AgCuAl2Se4 [I-42m], (103)-oriented surface, outermost layer half a layer of Ag, subsurface Se, from the bulk band edges; r²SCAN; CBM depth below vacuum 4.1 eV
UReC2 [Pnma], (111)-oriented surface, outermost layer C (out of UC), subsurface U, Re, C, Re, U (out of UC) and 4 C; r²SCAN; mean of the two principal surface stresses (tension positive) 2.2 N/m
V4C3 [Cmmm], (110) surface, ending in C over 2 V; r²SCAN; WF 5.8 eV
Cu2Cd0.5Zn0.5GeS4 [Pmn2_1], randomly mixed alloy; r²SCAN; E_mix 2.4 meV atom⁻¹; mixing enthalpy interaction parameter 0.077 eV per shared site; ρ 4.52 g cm⁻³; relative volume deviation from Vegard's law 0.0 %
y-Y2Si2O7, As on the Si site (AsSi), 2e site, x = 0.71, y = 0.25, z = 0.13, in the growth limit that most favours the defect; r2SCAN with HSE06 band edges; ΔHf (EF = E_VBM + Eg/2) 1.05 eV
ScZrNi4Al2 [P-6m2], (10-11)-oriented surface, outermost layer half a layer of Al, subsurface Sc and, on the other side, outermost layer half a layer of Al, subsurface Zr; r²SCAN; average surface energy of the two slab faces 2.15 J m-2; mean direction-averaged surface stress (tensile positive) 1.4 N/m
wurtzite GaN [P6_3mc], Zn-Be pair (Zn_Ga–Be_i); HSE06 (remark: shallow levels aren't counted); energetically favoured charge state throughout the gap 1 e
baddeleyite-type HfO2, C-vacancy pair (CO–VO); r²SCAN; metastable (5+/4+) CTL above the VBM 1.46 eV; metastable (4+/3+) CTL above the VBM 1.66 eV; metastable (3+/2+) CTL above the VBM 1.97 eV; metastable (2+/+) CTL above the VBM 1.51 eV; metastable (+/0) CTL above the VBM 1.61 eV
CaSn2N2 [R-3m], (0001)-oriented surface, outermost layer Sn, subsurface N; r2SCAN+rVV10; E_cleav 20.6 meV Å⁻²; mean of the two principal surface stresses (tension positive) 0.2 N/m
LaFe2Si2 [I4/mmm], (101)-oriented surface, outermost layer half a layer of La, subsurface Fe; r²SCAN; shift of the outer La atoms toward the vacuum, relative to the slab midplane -0.22 Å
Rb2Pt3S4 [Fmmm], Cl on the S site (ClS); r2SCAN+rVV10 with HSE06 band edges; ZPL (h⁺ capture at q = 0) 1.21 eV; Franck–Condon shift for hole capture at charge 0 0.48 eV; average phonon energy ⟨ħω⟩ for hole trapping at a defect of charge 0 22 meV; HR factor S, lower limit (h⁺ capture, charge state 0) 22.1; classical barrier ΔEb for non-radiative hole capture in the 0 charge state 0.28 eV; photoluminescence peak energy for radiative recombination of a valence-band hole with the defect in charge state 0 0.73 eV
Ru5Si3 [Pbam], phosphorus dissolved at low concentration; r²SCAN (remark: it replaces Si; with a chemical potential of -1.32 eV for the replaced atom); solution energy referenced to the solute's elemental chemical potential -1.55 eV
Bi4Ta2O11 [P-1], neutral O vacancy, site 2i at 0.09 0.61 0.12, O-rich; r²SCAN; formation energy 3.3 eV
sapphire (Al2O3), Li on the Al site (LiAl); PBE0; (0/-) CTL above the VBM 1.58 eV; (-/2-) CTL above the VBM 1.84 eV
Ge5AsTe4 [I4/mmm], (101)-oriented surface, outermost layer half a layer of Ge, subsurface Te, Ge and As; r2SCAN+rVV10; WF 4.6 eV
Y4TaN5 [I4], (110)-oriented surface, outermost layer Y, subsurface N; r²SCAN; WF 2.1 eV